{"formula": "cubic GaP", "case": "V_Ga–O_P complex, charge -1, spin 1/2, about C1 symmetry, nucleus: P with 4 Ga at 2.36 to 2.41 Å, 3.97 Å from the atom with the most spin", "xc": "DD-PBE0 on HSE06 geometries", "remark": "the isotropic part lacks core polarization", "A_iso(³¹P) [MHz]": 32.2, "axial hyperfine parameter b of phosphorus-31 (with A∥ = a + 2b) [MHz]": 16.0}
{"formula": "ZB InP", "case": "V_In–Se_P complex, charge -1, spin 1/2, about Cs symmetry, nucleus: P with 3 In at 2.51 to 2.53 Å, 4.02 Å from the atom with the most spin, mean of 2 alike", "xc": "PBEsol on HSE06 geometries", "remark": "the isotropic part lacks core polarization; in a test radical the isotropic part was over 25% off the all-electron value", "A_iso(³¹P) [MHz]": 63.2, "axial hyperfine parameter b of phosphorus-31 (with A∥ = a + 2b) [MHz]": 12.2}